Simulation summary

hashemite (barium chromate) by r²SCANh => calculated band gap 4.2 eV; vs measured: band gap 2.6 eV